tetragonal LaMnCoSi2 (space group P4/nmm) by DFT-r2SCAN => mass per unit volume 5.92 g/cm3, cohesive energy of the solid 4.89 eV/atom, N(EF) 0.525 per eV per atom